Calculated properties

formula  space group  case  method  total aluminum spin population [electrons]  total iridium spin population [electrons]  total oxygen spin population [electrons]
alpha-Al$_{2}$O$_{3}$  R-3c  Ir$_{\mathrm{Al}}$, q = +3, S = 3/2, approximately C3 symmetry  hybrid DFT (HSE06)  0.03  1.56  1.41